At the HSE level, the neutral copper self-interstitial (Cu_i) in orthorhombic BaCu2O3 (barium copper oxide) (space group Cmmm) (supercell of 36 atoms) shows a density of states within about 0.4 eV of the Fermi level of 0.245 states/eV per atom.
At the rVV10 level, a substitutional tin impurity at the selenium site (Sn_Se) (site 4 of 4) in 6R-tantalum diselenide (space group R3m) (25% Sn-doped) shows a density of states within about 0.4 eV of the Fermi level of 0.534 states/eV per atom.